DFT results

Pb2ZrO2Se2 (I4/mmm), +1% uniaxial strain along [110] / PET-OMAD-S (machine-learned potential) / energy relative to the unstrained cell: 1.247 meV/atom / uniaxial stress, positive in tension: 1.966 GPa
Sn₄Ge₅Si₅ (R3m, #160), (0001) in-plane biaxial strain of +2%, no out-of-plane cell relaxation / vdW-DF2 / energy relative to the unstrained cell: 7.202 meV/atom / mean in-plane stress, positive in tension: 2.040 GPa